Simulation summary

## triclinic C₂₆H₁₂Se₈ in P1̄
HSE12 results
theoretical direct band gap: 2.558 eV
directional harmonic mean hole mass ⟨1/mh*⟩⁻¹: 1.902 mₑ

## trigonal C1 Si5 in P3̄m1
DFT (r2SCAN) results
mean density of states in a window of roughly ±0.4 eV centred on EF: 0.100 states/eV per atom

## triclinic C₆H₁₀Cl₄N₄Sn in P1̄
rVV10 results
formation energy from the elements: -0.30 eV atom⁻¹

## monoclinic AgH₄C₂N₃Se₂ in P2₁/c
r2SCAN+D3(BJ) results
directional harmonic mean hole mass ⟨1/mh*⟩⁻¹: 1.070 mₑ
G_Hill: 7.30 GPa
aggregate Young's modulus Y (VRH): 19.24 GPa
VRH Poisson's ratio: 0.318

## cubic TaCo₂ intermetallic in Fd3̄m, uniaxial [111] strain of -1.5%
SevenNet-l3i5 (machine-learned potential) results
E_strain: 2.409 meV atom⁻¹
stress along the uniaxial loading direction (positive for tension): -4.104 GPa

## ZrPt5Cu2 in I4/mmm
DFT (PBEsol) results
V/N: 14.6 Å3/atom

## orthorhombic NbTa intermetallic in Cmmm
DFT (PBEsol) results
mean density of states in a window of roughly ±0.2 eV centred on EF: 1.401 states/eV per atom
mean Fermi speed: 5.404 10⁵ m/s

## orthorhombic S1 Se1 Te1 Zn3 in Imm2
DFT (PBEsol) results
a-axis lattice constant: 4.036 angstrom
b lattice parameter: 4.038 angstrom
lattice constant c: 16.96 angstrom
theoretical density: 5.224 g/cm^3
⟨dNN⟩: 2.431 angstrom

## hexagonal VZn₃ intermetallic in P6₃/mmc, constrained to the VAu₃ lattice
DFT (r2SCAN) results
mean density of states in a window of roughly ±0.2 eV centred on EF: 0.790 states/eV per atom
largest on-site spin moment: 2.552 μ_B

## L12 PtCu₃, (110) plane strained biaxially by +2%
WC results
mean density of states in a window of roughly ±0.2 eV centred on EF: 0.472 states/eV per atom

## CO₂-III in Cmce, [100] axis strained by +2.4%, remaining dimensions unchanged
DD-r2SCANH results
theoretical bandgap energy: 11.93 eV

## orthorhombic Al3 Ge2 La2 Lu1 Ni1 in Amm2, uniaxial [010] strain of +3%
MS-PBEl results
mean density of states in a window of roughly ±0.2 eV centred on EF: 0.490 states/eV per atom

## monoclinic As1 Ba2 Bi1 O2 Te3 in Cm
DFT (r2SCAN) results
remark: doubtful
me*: 0.40 mₑ

## tetragonal gold aluminum titanium selenide (AuAlTiSe₄) in I4̄, constrained to the AgAlTiSe₄ lattice
DFT (PBEsol) results
optical absorption threshold at 10 per micron: 1.327 eV
reflectivity R(λ = 589 nm): 41.27 %
refractive index at 589 nm: 3.390
extinction coefficient at 589 nm: 1.954
refractive index at 193 nm: 1.924
extinction coefficient at 193 nm: 1.516

## TaNb2Ni2Al7 in Cm
DFT (LDA) results
remark: doubtful: it includes the strain energy of another functional's geometry
formation energy from the elements: -0.29 eV atom⁻¹

## orthorhombic cesium gold germanide (Cs₃AuGe₄) in Pmmn
LAK results
remark: doubtful
directional harmonic mean hole mass ⟨1/mh*⟩⁻¹: 0.545 mₑ

## LaI3, sheet
EV93 results
VBM depth below vacuum: 5.61 eV

## orthorhombic As2 In3 Sb1 in Immm, (001) plane strained biaxially by +2%
DFT (PBEsol) results
mean density of states in a window of roughly ±0.2 eV centred on EF: 0.570 states/eV per atom
E_strain: 4.713 meV atom⁻¹
half-trace of the in-plane stress tensor (compression negative): 1.537 GPa

## rhombohedral hafnium selenide (HfSe₂) in R3̄m
r2SCAN+D3(BJ) results
V/N: 25.3 Å3/atom

## rhombohedral RuPt₂AgCu₄ intermetallic in R3̄m, biaxially strained by +1.5% in the (112̄0) plane, cell otherwise fixed
DFT (PBEsol) results
⟨dNN⟩: 2.577 angstrom
shortest center-to-vertex distance in the Pt coordination polyhedron: 2.560 angstrom
maximum first-shell Pt–neighbour separation r_max: 3.053 angstrom

## RuNiCoGa in F-43m
DFT (r2SCAN) results
net spin moment: 0.70 μB/atom

## orthorhombic VPd₅ intermetallic in Cmmm, (100) plane strained biaxially by -2.4%
DFT (PBEsol) results
V/N: 13.9 Å3/atom

## fcc Ar in Fm-3m, at 3 GPa
SCAN results
theoretical direct band gap: 9.904 eV
experiment: Ar (fcc, Fm-3m) at ambient pressure: band gap 14.15 eV

## orthorhombic Ru₃Co₂Rh₃ intermetallic in Pmm2, +4.5% [010]/[001] shear strain
DFT (r2SCAN) results
theoretical bandgap energy: 0.00 eV

## triclinic In3 S2 Se1 Te1 in P1
DFT (LDA) results
remark: doubtful: it includes the strain energy of another functional's geometry
ΔE relative to the P1̄ ordered structure (80% unlike pairs): 2.340 meV atom⁻¹

## VAu4 in C2/m, -1.6% biaxial strain in the (001) plane
DFT (PBEsol) results
a-axis lattice constant: 8.923 angstrom
b lattice parameter: 3.911 angstrom
lattice constant c: 6.428 angstrom
theoretical density: 17.20 g/cm^3
⟨dNN⟩: 2.776 angstrom
shortest center-to-vertex distance in the V coordination polyhedron: 2.779 angstrom

## orthorhombic copper silver titanium telluride (Cu₃AgTiTe₄) in I222, (001) plane strained biaxially by -1.6%
ωB97X results
theoretical bandgap energy: 5.33 eV

## hexagonal Ag₆ZnGa intermetallic in P6̄m2
PET-OMAD-S (machine-learned potential) results
bulk modulus K: 110 GPa

## rhombohedral nickel lead bromide (NiPbBr₆) in R3̄
DFT (r2SCAN) results
V/N: 28.7 Å3/atom

## GaAl4P4As in R3m, +3.6% shear strain between [0001] and [11-20]
TM results
remark: doubtful: the cell isn't fully relaxed
directional harmonic mean hole mass ⟨1/mh*⟩⁻¹: 0.368 mₑ
median optical excitation energy: 4.721 eV
E_strain: 3.355 meV atom⁻¹
stress in shear: 1.425 GPa

## orthorhombic Be1 Mg2 Se1 Te2 in Imm2, biaxially strained by +2.4% in the (010) plane, cell otherwise fixed
hybrid DFT (HSE06) results
optical absorption threshold at 10 per micron: 4.178 eV
reflectivity R(λ = 589 nm): 17.33 %
refractive index at 589 nm: 2.426
extinction coefficient at 589 nm: 0.000
refractive index at 193 nm: 2.263
extinction coefficient at 193 nm: 2.263

## orthorhombic CoNiCu₃ intermetallic in Imm2
DFT (PBEsol) results
V/N: 10.9 Å3/atom